DFT results

Compound, System, Method, Remark, Relative energy (wurtzite phase = 0) [meV per formula unit]
Mg/Sn co-doped rocksalt GaN with 25% Mg and 25% Sn on the cation sites, "zero external stress, random alloy modelled by one Ga24Mg12Sn12N48 SQS", DFT (PBEsol), the same calculation in r2SCAN+rVV10 missed its lab check, 379.6